formula; system; theory; remark; effective coordination number of Al; mean bond length of Al [Å]; effective coordination number of Hf; mean bond length of Hf [Å]; effective coordination number of Zr; mean bond length of Zr [Å]
Al-doped tetragonal (P42/nmc) Hf0.5Zr0.5O2 with Al on 6.25% of cation sites and compensating vacancies on 1.56% of O sites; clamped to the polar phase's (001) plane at 0% biaxial strain, in its own lowest orientation, one quasi-random Hf15Zr15Al2O63 cell; r²SCAN+rVV10; the tetragonal cell is distorted, and is tetragonal only on average; 4.0; 1.806; 6.1; 2.108; 6.7; 2.152